Calculated properties

Gd4CoCd (space group F-43m), double counting: fixed, bands: pbesol, kelvin: 600
functional: PBEsol+DMFT at 600 K with a fixed double counting, paramagnetic
gap in the paramagnetic DMFT spectral function: 0.0 eV
DMFT mass enhancement: 1.03
DMFT Sommerfeld coefficient C_el/T per formula unit: 11.3 mJ/(mol K²)
maximum persistent local magnetic moment along one axis in the paramagnetic state (DMFT): 0.07 Bohr magnetons
highest DMFT-calculated instantaneous local moment along the quantization axis: 1.43 Bohr magnetons

trigonal ZrGe2O6 (space group No. 162)
functional: DFT (r2SCAN)
K_0: 236 GPa

MnNi5 (space group Cmmm)
functional: DFT (r2SCAN)
V/N: 11.0 Å^3/atom

monoclinic Nb2S (space group No. 12)
functional: DFT (r2SCAN)
magnetic moment per atom: 0.00 μB/atom